First-principles data

At the LDA level, SbI₃Cl₃F₅ [P1, no. 1] (remark: doubtful: it includes the strain energy of another functional's geometry) shows a ΔE_mix vs. P1̄ SbI₃Cl₈ and P1̄ SbI₃F₈ of 42.39 meV/atom.